First-principles data

[r²SCAN] Y₆Ge₂Se₃S (space group C2/m, monoclinic): abs(CQ) for S = 2.07 MHz, highest ν_NQR(S) = 1.03 MHz
[r²SCAN] SrCa₂LaCo (space group P4/mmm, tetragonal): abs(CQ) for Ca = 4.15 MHz, highest ν_NQR(Ca) = 0.888 MHz, principal EFG component Vzz at the La site = 2.59 ×10²¹ V/m², La-site field-gradient asymmetry parameter = 0.00, abs(CQ) for La = 12.9 MHz, highest ν_NQR(La) = 2.77 MHz
[r²SCAN] LaAg₅Al₂ (space group Immm, orthorhombic): abs(CQ) for Al = 5.43 MHz, highest ν_NQR(Al) = 1.49 MHz
[r²SCAN] BaCu₂F₈ (space group C2, monoclinic): abs(CQ) for Cu = 137 MHz, highest ν_NQR(Cu) = 68.5 MHz
[r2SCAN+rVV10] C₉H₂₀Br₄ClN (space group I-4, tetragonal): abs(CQ) for Br = 625 MHz, highest ν_NQR(Br) = 313 MHz, principal EFG component Vzz at the Cl site = 1.01 ×10²¹ V/m², Cl-site field-gradient asymmetry parameter = 0.00, abs(CQ) for Cl = 2.00 MHz, highest ν_NQR(Cl) = 0.999 MHz
[r²SCAN] MgNbIr₂ (space group I4/mmm, tetragonal): abs(CQ) for Nb = 6.90 MHz, highest ν_NQR(Nb) = 1.15 MHz
[r²SCAN] YPdPtIn (space group P-6m2, hexagonal): abs(CQ) for In = 323 MHz, highest ν_NQR(In) = 53.9 MHz
[r2SCAN+rVV10] Cs₂ReOCl₅ (space group I4mm, tetragonal): abs(CQ) for Re = 1289 MHz, highest ν_NQR(Re) = 387 MHz, principal EFG component Vzz at the O site = -6.35 ×10²¹ V/m², O-site field-gradient asymmetry parameter = 0.00, abs(CQ) for O = 3.93 MHz, highest ν_NQR(O) = 1.18 MHz
[r²SCAN] Ba₃Cr₂S₆ (space group R-3c, rhombohedral): abs(CQ) for S = 9.37 MHz, highest ν_NQR(S) = 4.77 MHz
[r²SCAN] TiMnSb (space group Pnma, orthorhombic): abs(CQ) for Mn = 15.5 MHz, highest ν_NQR(Mn) = 4.33 MHz, principal EFG component Vzz at the Sb site = 6.68 ×10²¹ V/m², Sb-site field-gradient asymmetry parameter = 0.27, abs(CQ) for Sb = 87.7 MHz, highest ν_NQR(Sb) = 25.9 MHz
[r²SCAN] BaSr₂RhO₆ (space group P2₁/c, monoclinic): abs(CQ) for Sr = 45.4 MHz, highest ν_NQR(Sr) = 6.93 MHz, principal EFG component Vzz at the Rh site = 2.02 ×10²¹ V/m², Rh-site field-gradient asymmetry parameter = 0.75
[r²SCAN] CaNi₃Ga₂ (space group P6/mmm, hexagonal): abs(CQ) for Ni = 4.16 MHz, highest ν_NQR(Ni) = 2.13 MHz, principal EFG component Vzz at the Ga site = -8.04 ×10²¹ V/m², Ga-site field-gradient asymmetry parameter = 0.00, abs(CQ) for Ga = 33.2 MHz, highest ν_NQR(Ga) = 16.6 MHz